Calculated properties

Co(CH2CHCH2)(CO)3* dissociation into Co(CO)3* and CH2CHCH2* on the Co/Si-terminated CoSi(100) surface by harmonic transition-state theory on rev-vdW-DF2 (remark: this method missed its lab check on barriers) => log10 of the forward rate constant in s⁻¹ (200 °C) 1.6, log10 of the forward rate constant in s⁻¹ (300 °C) 3.7, log10 of the forward rate constant in s⁻¹ (400 °C) 5.2, log10 of the backward rate constant in s⁻¹ (300 °C, per site at unit coverages) -11.8, log10 of the reaction probability per collision from the gas (300 °C) 0.0
reorganized amorphous Al2O3 surface with OH termination after HCl adsorption to a coverage of 1.8 nm⁻², A = 1.11 nm² per surface cell by RPBE//r²SCAN+rVV10 (remark: a rebuilt layer, which a real surface needn't reach; one patch of a glass that a learned potential made) => shift of the vacuum level from the unmodified surface (against the potential deep in the slab) 0.73 eV
aqueous conversion of [Sc(HO2)(H2O)5]²⁺ (distorted pentagonal bipyramidal, singlet, ligand bound by 1 O and 1 OH, protonated at coordinated O) to [Sc(HO2)(H2O)6]²⁺ (dodecahedral, singlet, ligand bound by 1 O and 1 OH, protonated at coordinated O), balanced by liquid water; ligand, in any protonation state: peroxide by PBE0-D3(BJ)/SMD//B3LYP-D4 with no outer waters (remark: not checked against measurements) => standard Gibbs energy change at 25 °C 19.3 kJ/mol
wurtzite AlN alloyed with Ga at 50% of the cation sites, zero stress, single Al24Ga24N48 SQS, homogeneous polarization switching via the nonpolar h-BN-like phase by LDA => spontaneous polarization (half the charge switched along c) 137.4 μC/cm²
diamond cubic silicon, interstitial arsenic, total spin moment of 0 μB in the +1 charge state and 1 μB in the 0 charge state by r²SCAN (remark: such values missed their lab check) => relaxation energy (charge +1, from the geometry of charge 0) 0.24 eV, relaxation energy (charge 0, from the geometry of charge +1) 0.28 eV
α-cristobalite SiO2(101) with 4.9 single silanols per nm², N atom (in C7H12HfN; bonded to 2 C and Hf; accepting an H bond from O) of the adsorbed product of the step O-Hf(C5H5)(NMe2)2* + H2 → O-HfH(C5H5)(NMe2)* + HNMe2 (earlier: HfCp(NMe2)3 binds at O-H and loses NMe2 as HNMe2), coverage 0.61 per nm² by PBEsol ΔSCF on r²SCAN+rVV10 geometries (remark: its lab check passed, but had no case like this; the product may have lower forms) => core-level N 1s binding energy (from the vacuum level of the adsorbate-free surface, calibrated to one measured line) 403.92 eV
a-SiN:H with 20 at.% H (Si44N62H26 model), one N2 molecule, lowest-energy interstitial site of one cell, centre 3.15 Å from the nearest pristine host atom, shortest contact with the host N···H 2.59 Å by r²SCAN+rVV10 (remark: not checked against measurements; the glass is a bond-switching model; for the intact gas, which may also react with the glass) => solution energy (from the free gas, negative if bound) -0.39 eV, zero-point correction to the solution energy 0.02 eV
protolytic equilibrium [SnCl2(H2O)2] ⇌ H⁺ + [SnCl2(OH)]⁻ + H2O in aqueous medium by ωB97M-V/SMD//B3LYP-D4 with no outer waters and a literature proton hydration energy (remark: this method missed its lab check; the method's mean absolute error on like measurements is 4.1 log units) => pKa at 25 °C 2.0, standard Gibbs energy of reaction at 25 °C 11.3 kJ/mol
fluorinated β-Ga2O3(010) with 11.6 F/nm², reaction Ga* + 3 F* + Ga(NMe2)3(g) → Ga vacancy + GaF2(NMe2)(g) + GaF(NMe2)2(g) at a top Ga atom (originally bonded to 3 F and 2 O), A = 1.37 nm² per surface cell by HSE06-D3(BJ)//r²SCAN+rVV10 (remark: r2SCAN+rVV10 missed its lab check on which materials etch; the surface is metastable, as it has a lower form) => overall reaction energy per atom removed 3.86 eV
vacant O site with 2 N occupying 2 adjacent O sites, near the amorphous HfO2/amorphous InGa3Zn2O8 interface, z = 0.7 Å into amorphous InGa3Zn2O8, with z = 0 at interface 1 by r²SCAN (remark: one site in one model; a metastable level in HSE06; the glass itself may hold the carrier; the defect moves or rebonds away from this site; includes a wider rearrangement of the stack; the same calculation in HSE06 missed its lab check) => transition level above valence band of amorphous InGa3Zn2O8 (+2/+1) 1.41 eV, transition level above valence band of amorphous InGa3Zn2O8 (+1/0) 1.18 eV
HfF3(OH) → HfF2(OH) + F (gas phase) by CCSD(T)//ωB97X-D3(BJ) (remark: not checked against measurements) => bond dissociation energy at 0 K 6.95 eV
the reaction AlCpI2* → AlCpI* + I* on Al/Rh-terminated RhAl(110) by harmonic transition-state theory on rev-vdW-DF2 (remark: this method missed its lab check on barriers; the barrier may be far too high, as the path may not begin at the reactant's lowest pose; no saddle, as the path falls straight to the products; further bonds break past the saddle) => log10 of the forward rate constant in s⁻¹ (200 °C) 8.7, log10 of the forward rate constant in s⁻¹ (300 °C) 9.8, log10 of the forward rate constant in s⁻¹ (400 °C) 10.5, log10 of the backward rate constant in s⁻¹ (300 °C, per site at unit coverages) 5.1, log10 of the reaction probability per collision from the gas (300 °C) 0.0
amorphous InGaZnO4 quenched at 270 K/ps, In atom (bonded to 5 O; 3.21 Å from the defect) at interstitial H (charge +1; as a hydroxyl; nearest metals Zn at 2.3 Å, Zn at 2.4 Å, Ga at 2.5 Å, Ga at 2.8 Å and In at 3.2 Å) by HSE06 on r²SCAN geometries (remark: such values missed their lab check, which had only other elements; a learned potential made the glass) => quadrupole coupling C_Q of ¹¹⁵In 386 MHz
CO adsorbed on hydroxylated monoclinic HfO2(-111), with 2.3 terminal OH, 2.3 bridging OH and 2.3 H2O per nm², coverage 0.76 per nm², intact by RPBE-D3//r²SCAN+rVV10 (remark: not checked against measurements) => adsorption energy (negative if bound) -0.32 eV
Rh5B4 in P63/mmc, r2SCAN structure by PBEsol + Boltzmann transport with a constant mean free path (remark: the same calculation in r2SCAN missed its lab check) => apparent carrier density from the size of the mean Hall coefficient at 295 K 2.47 ×10²² cm⁻³, Hall mobility at 295 K per nm of mean free path 1.62 cm²/(V s)
borophosphosilicate glass (Si28B6P4O75, B:P:Si = 3:2:14), one He atom, at one cell's bottleneck, in a ring of 5 Si, 1 B, 1 P and 7 O atoms, centred 2.23 Å from the nearest atom of the undisturbed glass, closest contact He to B 2.41 Å by rev-vdW-DF2 on r²SCAN+rVV10 geometries (remark: not checked against measurements; the glass is a bond-switching model) => barrier to permeation (highest point of the easiest path through the glass, relative to the free gas) 0.17 eV, barrier to diffusion (highest point of the easiest path through the glass, relative to the lowest site) 0.23 eV
amorphous multicomponent oxide with In, Ga and Zn cations in a mole ratio of 5:1:6, In atom (bonded to 6 O; to 5 O without the defect; 3.36 Å from the defect) at interstitial H (charge -1; as H on metal; nearest metals Zn at 1.6 Å, In at 2.0 Å, Zn at 3.0 Å, Ga at 3.1 Å and Zn at 3.2 Å) by HSE06 on r²SCAN geometries (remark: such values missed their lab check, which had only other elements; a learned potential made the glass; usually not the lowest form at this charge) => quadrupole coupling C_Q of ¹¹⁵In 151 MHz
TiAl in P4/mmm, interstitial N, under 1 bar each of NH3 and H2, if no compound forms by r²SCAN (remark: not checked against measurements; run without spin, though r2SCAN would give the crystal moments; beyond the dilute limit, so only a formal value) => log10 of the solubility in N atoms per host atom (100 °C) 23.0, log10 of the solubility in N atoms per host atom (400 °C) 13.2, log10 of the solubility in N atoms per host atom (800 °C) 8.8
(110) surface of molybdenum with a 2×1 superstructure of oxygen in threefold hollows at half-monolayer coverage, surface Mo atom (bonded to O and 10 Mo, and to 2 C of the adsorbate; 0.9 Å below the adsorbate-free surface's top heavy atom) beside intact adsorbed RuCpEt(CO)2, adsorbate coverage of 0.89 per nm² by RPBE ΔSCF on r²SCAN+rVV10 geometries (remark: its lab check passed, but had no case like this) => core-level Mo 3d5/2 binding energy (from the Fermi level, calibrated to one measured line) 228.24 eV, core-level Mo 3d5/2 binding-energy shift (relative to the substrate's own line) 0.35 eV
W(CH3NCH2)(N(CH3)2) surface species on W(110) by rev-vdW-DF2 => net Bader charge on the adsorbate -0.95 e, work function change on adsorption (one adsorbate per 1.14 nm²) -1.28 eV, highest harmonic wavenumber of the adsorbate 2999 cm-1
thermal ALD of CoSi2 on Si-terminated CoSi2(111) from CoCp(CO)2, then SiH3Cl, doses: 10 Pa for 2 s then 100 Pa for 10 s, with 5 s purges by a mean-field microkinetic model on r²SCAN+rVV10//rev-vdW-DF2 (worse than guessing on published processes) (remark: this model missed its lab check; growth from the precursor alone may be false; the model has no sink for the precursor's carbon, so any that stays limits growth; some by-products' volatility is assumed; no growth of CoSi2, with solid C favoured; that may be false, as this functional puts deposition too far uphill; not yet steady) => net Co growth per cycle (200 °C) 0.00 atoms/nm², net Si growth per cycle (200 °C) 0.00 atoms/nm²
MoH2(cyclo[CCHCHCHCH])Cp adsorbed on Mo/N-terminated β-Mo2N(001) by RPBE//rev-vdW-DF2 (remark: the same calculation in rev-vdW-DF2 missed its lab check) => formation energy (against Mo(s), CH4(g) and H2(g)) 11.91 eV
gaseous Te(tBu)2, name: bis(tert-butyl)tellurium by CCSD(T)//ωB97X-D3(BJ) (remark: not checked against measurements) => vertical ionization energy 7.42 eV, adiabatic ionization energy 7.35 eV
(0001)-oriented wurtzite Al0.75Y0.25N between short-circuited niobium-terminated NbN(111) electrodes, idealized single-domain stack with sharp interfaces, film of 8 cation planes with minority cations ordered in zigzag chains, its in-plane lattice imposed on NbN (NaCl prototype) by RPBE on r²SCAN+rVV10 geometries (remark: the same calculation in HSE06 missed its lab check; the electrode is strained by up to 7.4%; an electrode reconstructed) => electron barrier (interface that the polarization points away from) 0.70 eV, electron barrier (interface that the polarization points toward) 0.99 eV, hole barrier (interface that the polarization points away from) 2.15 eV, hole barrier (interface that the polarization points toward) 1.87 eV